DFT results

monoclinic HfO2 (P21/c), Lu on Hf's site next to Sc on Hf's site by HSE06 (remark: the host may rearrange around Lu_Hf–Sc_Hf(+2)) => defect magnetic moment μ in the q = +2 state 2 μ_B
Si, S-S pair (SSi–SSi) by HSE06 => defect magnetic moment μ in the q = +2 state 0 μ_B, defect magnetic moment μ in the q = +1 state 1 μ_B, defect magnetic moment μ in the q = 0 state 0 μ_B